formula, symmetry, system, lab value, method, remark, magnetic moment [μB per atom]
Sr4MoMn3O12, P4/mmm, -, -, PBE+U, -, 0.55
Pt2CoNi, P2/m, -, -, RPBE, -, 0.81
NiCu2Ag, "F-43m, no. 216", at the lattice parameters of AgCu2Al, -, LDA (VWN), -, 0.00
FeTiSr2O6, "Fm-3m, no. 225", "ε = +3% along [110], all other strain components zero", -, GGA-PBEsol, doubtful, 0.20
CrN, "P-6m2, no. 187", at the lattice parameters of MoN, -, GGA-PBE, -, 0.36
FeLaO3, "Pm-3m, no. 221", pressurized to 6 GPa, "FeLaO3 (orthorhombic perovskite, Pnma) at ambient pressure: saturation moment per atom 0.0088 μB (single crystal, in a saturating field, weak ferromagnetic moment of canted antiferromagnet, bulk)", GGA-PBEsol, -, 0.52
AlFe2O4 spinel, -, +2.4% shear deformation between [001] and [110], -, GGA-PBEsol, -, 1.29
Cs4MnCu3F12, Im-3m, -, -, PBE+U, -, 0.10